Simulation summary

With r²SCAN+U, we obtain for Ni(NO3)3 in #46 a mean Bader effective charge QB of Ni of 1.50 e, a mean Bader effective charge QB of N of 0.93 e and a mean Bader effective charge QB of O of -0.48 e.

Calculations on CaIrAs in #63 with DFT-r2SCAN yield a mean Bader effective charge QB of Ca of 1.37 e, a mean Bader effective charge QB of Ir of -0.70 e and a mean Bader effective charge QB of As of -0.67 e.

With DFT-r2SCAN, we obtain for GeO2 in C2221 a mean Bader effective charge QB of Ge of 2.57 e and a mean Bader effective charge QB of O of -1.29 e.

With r²SCAN+U, we obtain for Ca2CoF6 in #14 a mean Bader effective charge QB of Ca of 1.70 e, a mean Bader effective charge QB of Co of 1.51 e and a mean Bader effective charge QB of F of -0.82 e.

With DFT-r2SCAN, we obtain for La2Ni7Al3 in #10 a mean Bader effective charge QB of La of 1.39 e, a mean Bader effective charge QB of Ni of -0.94 e and a mean Bader effective charge QB of Al of 1.26 e.

Calculations on FePt6Zn in #123 with DFT-r2SCAN yield a mean Bader effective charge QB of Fe of 1.06 e, a mean Bader effective charge QB of Pt of -0.31 e and a mean Bader effective charge QB of Zn of 0.80 e.

Calculations on LiTiO(PO4) in #2 with DFT-r2SCAN yield a mean Bader effective charge QB of Li of 0.92 e, a mean Bader effective charge QB of Ti of 2.39 e, a mean Bader effective charge QB of P of 3.89 e and a mean Bader effective charge QB of O of -1.44 e.

Calculations on B-type Y2O3 with DFT-r2SCAN yield a mean Bader effective charge QB of Y of 2.20 e and a mean Bader effective charge QB of O of -1.47 e.